Calculated properties

amorphous In-Ga oxide (In:Ga = 1:2), In atom (neighbours O at 2.07, 2.14, 2.18, 2.20, 2.32 and 2.52 Å; nearest metal Ga at 3.00 Å; 4.19 Å from the defect) at an O vacancy (charge +1; the missing O was bonded to 1 In and 3 Ga; nearest metals In at 2.0 Å, Ga at 2.1 Å, Ga at 2.2 Å, Ga at 2.4 Å and Ga at 3.1 Å) by r2SCAN (remark: a learned potential made the glass; this form is never the stable one in HSE06) → s-orbital spin population in the atom's PAW sphere 0.004 electrons, p-orbital spin population in the atom's PAW sphere 0.002 electrons, spin-up minus spin-down d occupation in the atom's PAW sphere 0.001 electrons
amorphous InGaZnO$_{4}$ cooled from the melt at 3 K/ps, O atom (neighbours Ga at 1.81 Å (which has 4 O), Zn at 1.95 Å (4 O), In at 2.19 Å (6 O); H at 2.20 Å; 2.2 Å from the defect) at interstitial H (charge 0; as H on metal; nearest metals Zn at 1.7 Å, Ga at 2.1 Å, Zn at 2.8 Å, Ga at 3.2 Å and In at 3.4 Å) by r2SCAN (remark: a learned potential made the glass; this form is never the stable one in HSE06) → s-orbital spin population in the atom's PAW sphere 0.004 electrons, p-orbital spin population in the atom's PAW sphere 0.089 electrons
In-Ga-O in the amorphous phase (In:Ga at. ratio 1:5), O atom (neighbours Ga at 1.77 Å (which has 3 O), Ga at 1.79 Å (4 O); 3.15 Å from the defect) at an O vacancy (charge +1; the missing O was bonded to 1 In and 2 Ga; nearest metals Ga at 1.5 Å, Ga at 2.0 Å, In at 2.5 Å, Ga at 3.3 Å and Ga at 3.6 Å) by LAK on r²SCAN geometries (remark: a learned potential made the glass; this form is never the stable one in HSE06) → s-orbital spin population in the atom's PAW sphere 0.003 electrons, p-orbital spin population in the atom's PAW sphere 0.058 electrons
Ga-Zn-O in the amorphous phase (Ga:Zn at. ratio 2:1), O atom (neighbours Ga at 1.83 Å (which has 5 O), Ga at 1.83 Å (3 O), Zn at 1.97 Å (3 O); 2.46 Å from the defect) at an O vacancy holding two H (charge +1; as two H on metals; the missing O was bonded to 2 Ga and 1 Zn; nearest metals Zn at 1.8 Å, Ga at 1.9 Å, Ga at 2.2 Å, Ga at 3.0 Å and Ga at 3.3 Å) by HSE06 on r²SCAN geometries (remark: a learned potential made the glass; the structure isn't a minimum in HSE06; this form is never the stable one in HSE06) → s-orbital spin population in the atom's PAW sphere 0.004 electrons, p-orbital spin population in the atom's PAW sphere 0.042 electrons
Ga-Zn-O in the amorphous phase (Ga:Zn at. ratio 5:1), Ga atom (neighbours O at 1.84, 1.86, 1.88 and 1.88 Å; nearest metal Ga at 3.08 Å; 4.24 Å from the defect) at an O vacancy (charge +1; the missing O was bonded to 3 Ga and 1 Zn; nearest metals Ga at 1.7 Å, Ga at 2.1 Å, Ga at 2.1 Å, Zn at 2.7 Å and Ga at 3.5 Å) by LAK on r²SCAN geometries (remark: a learned potential made the glass; this form is never the stable one in HSE06) → s-orbital spin population in the atom's PAW sphere 0.003 electrons, p-orbital spin population in the atom's PAW sphere 0.003 electrons, spin-up minus spin-down d occupation in the atom's PAW sphere 0.001 electrons
Ga-Zn-O in the amorphous phase (Ga:Zn at. ratio 1:1), O atom (neighbours Ga at 1.87 Å (which has 4 O), Zn at 1.99 Å (3 O), Ga at 2.10 Å (5 O), Zn at 2.18 Å (4 O); 3.2 Å from the defect) at an O vacancy (charge +1; the missing O was bonded to 1 Ga and 3 Zn; nearest metals Zn at 1.9 Å, Zn at 2.0 Å, Zn at 2.1 Å, Ga at 2.1 Å and Ga at 3.2 Å) by LAK on r²SCAN geometries (remark: a learned potential made the glass; this form is never the stable one in HSE06) → s-orbital spin population in the atom's PAW sphere 0.005 electrons, p-orbital spin population in the atom's PAW sphere 0.040 electrons
Ga$_{2}$O$_{3}$ in the amorphous state, Ga atom (neighbours O at 1.85, 1.85, 1.88 and 1.90 Å; nearest metal Ga at 2.95 Å; 4.99 Å from the defect) at an O vacancy (charge +1; the missing O was bonded to 3 Ga; nearest metals Ga at 1.7 Å, Ga at 2.1 Å, Ga at 2.4 Å, Ga at 3.2 Å and Ga at 3.4 Å) by HSE06 on r²SCAN geometries (remark: a learned potential made the glass; this form is never the stable one in HSE06) → s-orbital spin population in the atom's PAW sphere 0.005 electrons, p-orbital spin population in the atom's PAW sphere 0.004 electrons, spin-up minus spin-down d occupation in the atom's PAW sphere 0.001 electrons
amorphous In-Ga-Zn oxide (In:Ga:Zn = 1:2:1), O atom (neighbours Ga at 1.87 Å (which has 4 O), Ga at 1.93 Å (3 O), Zn at 1.96 Å (4 O), In at 2.64 Å (5 O); 2.91 Å from the defect) at an O vacancy (charge +1; the missing O was bonded to 1 In and 2 Ga; nearest metals Ga at 1.8 Å, Ga at 2.3 Å, In at 3.3 Å, In at 3.3 Å and Ga at 3.5 Å) by r2SCAN (remark: a learned potential made the glass; this form is never the stable one in HSE06) → s-orbital spin population in the atom's PAW sphere 0.009 electrons, p-orbital spin population in the atom's PAW sphere 0.051 electrons
In-Ga-O in the amorphous phase (In:Ga at. ratio 1:1), In atom (neighbours O at 2.07, 2.10, 2.13, 2.19, 2.20 and 2.30 Å; nearest metal In at 3.17 Å; 2.67 Å from the defect) at interstitial H (charge 0; as H on metal; nearest metals Ga at 1.9 Å, Ga at 2.5 Å, In at 2.7 Å, Ga at 2.7 Å and In at 2.7 Å) by LAK on r²SCAN geometries (remark: a learned potential made the glass; this form is never the stable one in HSE06) → s-orbital spin population in the atom's PAW sphere -0.002 electrons, p-orbital spin population in the atom's PAW sphere -0.002 electrons, spin-up minus spin-down d occupation in the atom's PAW sphere 0.000 electrons
amorphous In-Ga-Zn oxide (In:Ga:Zn = 1:3:2), In atom (neighbours O at 2.13, 2.16, 2.17 and 2.17 Å; nearest metal Ga at 3.03 Å; 2.0 Å from the defect) with the most spin in its sphere at an O vacancy (charge +1; the missing O was bonded to 2 In and 2 Zn; nearest metals In at 2.0 Å, Zn at 2.1 Å, Zn at 2.3 Å, In at 2.8 Å and Zn at 3.2 Å) by HSE06 on r²SCAN geometries (remark: a learned potential made the glass; this form is never the stable one in HSE06) → s-orbital spin population in the atom's PAW sphere 0.133 electrons, p-orbital spin population in the atom's PAW sphere 0.069 electrons, spin-up minus spin-down d occupation in the atom's PAW sphere 0.010 electrons
amorphous 2:3:1 indium-gallium-zinc oxide, In atom (neighbours O at 2.09, 2.16, 2.23, 2.25, 2.26 and 2.28 Å; nearest metal Ga at 3.09 Å; 4.36 Å from the defect) at an O vacancy (charge +1; the missing O was bonded to 1 In and 2 Ga; nearest metals Ga at 1.9 Å, In at 2.6 Å, Ga at 2.8 Å, In at 3.2 Å and Ga at 3.5 Å) by HSE06 on r²SCAN geometries (remark: a learned potential made the glass; it may ionize in a larger cell; this form is never the stable one in HSE06) → s-orbital spin population in the atom's PAW sphere 0.006 electrons, p-orbital spin population in the atom's PAW sphere 0.000 electrons, spin-up minus spin-down d occupation in the atom's PAW sphere 0.000 electrons
In$_{2}$O$_{3}$ in the amorphous state, O atom (neighbours In at 2.11 Å (which has 5 O), In at 2.19 Å (6 O), In at 2.31 Å (6 O), In at 2.37 Å (4 O); 3.1 Å from the defect) at an O vacancy (charge +1; the missing O was bonded to 4 In; nearest metals In at 2.0 Å, In at 2.3 Å, In at 2.4 Å, In at 2.8 Å and In at 4.0 Å) by HSE06 on r²SCAN geometries (remark: a learned potential made the glass; it may ionize in a larger cell; this form is never the stable one in HSE06) → s-orbital spin population in the atom's PAW sphere 0.009 electrons, p-orbital spin population in the atom's PAW sphere 0.081 electrons
In-Zn-O in the amorphous phase (In:Zn at. ratio 1:5), O atom (neighbours Zn at 1.95 Å (which has 4 O), Zn at 1.96 Å (4 O), Zn at 1.96 Å (3 O), Zn at 2.08 Å (4 O); 2.51 Å from the defect) at interstitial H (charge 0; as H on metal; nearest metals Zn at 1.7 Å, Zn at 1.7 Å, Zn at 2.4 Å, Zn at 2.7 Å and Zn at 2.8 Å) by r2SCAN (remark: a learned potential made the glass; this form is never the stable one in HSE06) → s-orbital spin population in the atom's PAW sphere 0.002 electrons, p-orbital spin population in the atom's PAW sphere 0.063 electrons
amorphous 1:1:2 indium-gallium-zinc oxide, In atom (neighbours O at 2.06, 2.07, 2.10, 2.30 and 2.34 Å; nearest metal Ga at 3.08 Å; 5.64 Å from the defect) at an O vacancy (charge +1; the missing O was bonded to 1 In and 2 Zn; nearest metals Zn at 2.0 Å, Zn at 2.3 Å, In at 2.3 Å, Ga at 3.3 Å and Ga at 3.5 Å) by r2SCAN (remark: a learned potential made the glass; it may ionize in a larger cell; this form is never the stable one in HSE06) → s-orbital spin population in the atom's PAW sphere 0.005 electrons, p-orbital spin population in the atom's PAW sphere 0.001 electrons, spin-up minus spin-down d occupation in the atom's PAW sphere 0.000 electrons
amorphous In-Ga-Zn oxide (In:Ga:Zn = 3:1:2), In atom (neighbours O at 2.05, 2.08, 2.08, 2.25 and 2.41 Å; nearest metal Zn at 2.85 Å; 5.02 Å from the defect) at an O vacancy holding one H (charge 0; as H on metal; the missing O was bonded to 2 In, 1 Ga and 1 Zn; nearest metals Zn at 1.9 Å, Ga at 2.0 Å, In at 2.1 Å, In at 2.2 Å and Ga at 3.7 Å) by HSE06 on r²SCAN geometries (remark: a learned potential made the glass; it may ionize in a larger cell; this form is never the stable one in HSE06) → s-orbital spin population in the atom's PAW sphere 0.003 electrons, p-orbital spin population in the atom's PAW sphere 0.000 electrons, spin-up minus spin-down d occupation in the atom's PAW sphere 0.000 electrons
Ga-Zn-O in the amorphous phase (Ga:Zn at. ratio 1:5), Zn atom (neighbours O at 1.88, 1.94 and 2.21 Å; nearest metal Zn at 2.80 Å; 1.83 Å from the defect) at an O vacancy (charge +1; the missing O was bonded to 1 Ga and 2 Zn; nearest metals Ga at 1.8 Å, Zn at 1.8 Å, Zn at 1.8 Å, Zn at 3.1 Å and Zn at 3.4 Å) by HSE06 on r²SCAN geometries (remark: a learned potential made the glass; this form is never the stable one in HSE06) → s-orbital spin population in the atom's PAW sphere 0.023 electrons, p-orbital spin population in the atom's PAW sphere 0.029 electrons, spin-up minus spin-down d occupation in the atom's PAW sphere 0.016 electrons
amorphous 2:1:2 indium-gallium-zinc oxide, O atom (neighbours Ga at 1.81 Å (which has 5 O), Ga at 1.83 Å (3 O), Zn at 2.04 Å (5 O); 2.73 Å from the defect) at an O vacancy (charge +1; the missing O was bonded to 1 In and 2 Ga; nearest metals Ga at 1.6 Å, Ga at 2.0 Å, In at 2.5 Å, Zn at 3.4 Å and Zn at 3.5 Å) by HSE06 on r²SCAN geometries (remark: a learned potential made the glass; the structure isn't a minimum in HSE06; it may ionize in a larger cell; this form is never the stable one in HSE06) → s-orbital spin population in the atom's PAW sphere 0.006 electrons, p-orbital spin population in the atom's PAW sphere 0.048 electrons
amorphous 5:1:3 indium-gallium-zinc oxide, In atom (neighbours O at 2.03, 2.07, 2.17, 2.23 and 2.25 Å; nearest metal In at 3.01 Å; 2.63 Å from the defect) at an O vacancy (charge +1; the missing O was bonded to 4 In; nearest metals In at 2.0 Å, In at 2.4 Å, In at 2.6 Å, In at 2.6 Å and Zn at 3.3 Å) by LAK on r²SCAN geometries (remark: a learned potential made the glass; it may ionize in a larger cell) → s-orbital spin population in the atom's PAW sphere 0.001 electrons, p-orbital spin population in the atom's PAW sphere 0.003 electrons, spin-up minus spin-down d occupation in the atom's PAW sphere 0.006 electrons
In-Zn-O in the amorphous phase (In:Zn at. ratio 1:3), Zn atom (neighbours O at 1.93, 1.95 and 1.98 Å; nearest metal Zn at 2.85 Å; 1.58 Å from the defect) at an O vacancy (charge +1; the missing O was bonded to 1 In and 3 Zn; nearest metals Zn at 1.6 Å, In at 2.1 Å, Zn at 2.1 Å, Zn at 2.5 Å and Zn at 3.1 Å) by LAK on r²SCAN geometries (remark: a learned potential made the glass; it may ionize in a larger cell; this form is never the stable one in HSE06) → s-orbital spin population in the atom's PAW sphere 0.033 electrons, p-orbital spin population in the atom's PAW sphere 0.035 electrons, spin-up minus spin-down d occupation in the atom's PAW sphere 0.009 electrons
amorphous In-Ga oxide (In:Ga = 2:1), O atom (neighbours Ga at 2.02 Å (which has 5 O), In at 2.07 Å (4 O), In at 2.11 Å (5 O); 2.94 Å from the defect) at an O vacancy (charge +1; the missing O was bonded to 4 In; nearest metals In at 2.1 Å, In at 2.2 Å, In at 2.4 Å, In at 2.5 Å and Ga at 3.4 Å) by LAK on r²SCAN geometries (remark: a learned potential made the glass; it may ionize in a larger cell; this form is never the stable one in HSE06) → s-orbital spin population in the atom's PAW sphere 0.007 electrons, p-orbital spin population in the atom's PAW sphere 0.063 electrons
In-Zn-O in the amorphous phase (In:Zn at. ratio 1:1), O atom (neighbours Zn at 1.93 Å (which has 3 O), Zn at 1.97 Å (4 O), Zn at 1.97 Å (4 O), In at 2.30 Å (6 O); 3.16 Å from the defect) at an O vacancy (charge +1; the missing O was bonded to 2 In and 3 Zn; nearest metals Zn at 1.9 Å, In at 2.2 Å, Zn at 2.4 Å, Zn at 2.6 Å and In at 2.6 Å) by HSE06 on r²SCAN geometries (remark: a learned potential made the glass; it may ionize in a larger cell; this form is never the stable one in HSE06) → s-orbital spin population in the atom's PAW sphere 0.004 electrons, p-orbital spin population in the atom's PAW sphere 0.043 electrons
amorphous 5:1:6 indium-gallium-zinc oxide, Zn atom (neighbours O at 1.90, 1.92 and 1.92 Å; nearest metal In at 2.73 Å; 1.96 Å from the defect) at an O vacancy (charge +1; the missing O was bonded to 2 In and 2 Zn; nearest metals Zn at 2.0 Å, In at 2.0 Å, In at 2.1 Å, Zn at 2.2 Å and Zn at 3.1 Å) by LAK on r²SCAN geometries (remark: a learned potential made the glass; it may ionize in a larger cell; this form is never the stable one in HSE06) → s-orbital spin population in the atom's PAW sphere 0.038 electrons, p-orbital spin population in the atom's PAW sphere 0.053 electrons, spin-up minus spin-down d occupation in the atom's PAW sphere 0.008 electrons
amorphous 2:1:1 indium-gallium-zinc oxide, Zn atom (neighbours O at 1.93, 1.93, 1.94 and 2.05 Å; H at 1.69 Å; nearest metal Zn at 2.74 Å; 1.69 Å from the defect) at interstitial H (charge 0; as H on metal; nearest metals Zn at 1.7 Å, In at 2.1 Å, Zn at 2.6 Å, In at 2.8 Å and In at 3.0 Å) by r2SCAN (remark: a learned potential made the glass; the structure isn't a minimum in HSE06; this form is never the stable one in HSE06) → s-orbital spin population in the atom's PAW sphere -0.010 electrons, p-orbital spin population in the atom's PAW sphere -0.006 electrons, spin-up minus spin-down d occupation in the atom's PAW sphere 0.104 electrons
amorphous 4:1:1 indium-gallium-zinc oxide, In atom (neighbours O at 2.11, 2.12, 2.14, 2.19, 2.24 and 2.38 Å; nearest metal In at 3.13 Å; 4.39 Å from the defect) at an O vacancy holding one H (charge 0; as H on metal; the missing O was bonded to 3 In and 1 Zn; nearest metals In at 1.9 Å, Ga at 1.9 Å, In at 2.5 Å, In at 3.0 Å and Zn at 3.0 Å) by r2SCAN (remark: a learned potential made the glass; the structure isn't a minimum in HSE06; it may ionize in a larger cell; this form is never the stable one in HSE06) → s-orbital spin population in the atom's PAW sphere 0.001 electrons, p-orbital spin population in the atom's PAW sphere 0.000 electrons, spin-up minus spin-down d occupation in the atom's PAW sphere 0.000 electrons